| Compound | Symmetry | Case | Theory | Result |
|---|---|---|---|---|
| zircon GdVO4 | - | - | PBE | theoretical E_gap 2.9 eV |
| tetragonal KAg2NbS4 (potassium silver niobium sulfide) | No. 121 | - | PBE | me* 0.47 mₑ |
| orthorhombic ordered PtGe0.5Si0.5 | No. 51 | -2% biaxial strain in the (001) plane | PET-OMAD-S (machine-learned potential) | strain energy per atom 10.32 meV/atom; average of the two in-plane principal stresses (tension taken as positive) -5.561 GPa |
| rhombohedral ordered FeGe0.25Si0.75 | No. 146 | +2% biaxial strain in the (0001) plane | MACE-MPA-0 (machine-learned potential) | atomic volume 12 A^3/atom |
| monoclinic Ge7C | No. 12 | +1.5% biaxial strain in the (001) plane | PBEsol | D(E) averaged from about 0.4 eV below to about 0.4 eV above EF 0.130 states/eV per atom; strain energy per atom 4.511 meV/atom; average of the two in-plane principal stresses (tension taken as positive) 2.452 GPa |
| orthorhombic ZnMn2Ti2O8 (zinc manganese titanium oxide) | No. 64 | - | PBE+U | lattice parameter along the a axis 6.273 Å; lattice parameter b 11.81 Å; length of lattice vector c 8.277 Å |
| cubic Ag2O | Pn-3m | +1.6% biaxial strain in the (001) plane, other dimensions held | LDA | strain energy per atom 5.200 meV/atom; average of the two in-plane principal stresses (tension taken as positive) 2.957 GPa |
| InGa4P3As2 | R3m | +1% uniaxial strain along [0001] | GFN1-xTB (tight binding) | strain energy per atom 0.803 meV/atom; uniaxial stress (tension positive) 1.085 GPa |